DFT results

La-Al compound LaAl$_{5}$ (Cmmm) by r²SCAN → volume 20.0 Å³/atom
Y-Zn compound Y$_{7}$Zn$_{3}$ (Amm2) by r²SCAN → electrons per atom (filled shells, Y 4d) 2.3, band centre from the Fermi level (filled shells, Y 4d) -1.13 eV, electrons per atom (filled shells, Zn 3d) 9.9, band centre from the Fermi level (filled shells, Zn 3d) -7.02 eV
Fe4ZnGe (C2/m) by r²SCAN → net moment 1.68 μB/atom
Tl4Y3UTe8 (R-3m) by r2SCAN+rVV10 → nearest neighbours (Y–Te) 3.10 Å, nearest neighbours (U–Te) 3.15 Å, nearest neighbours (Tl–Te) 3.40 Å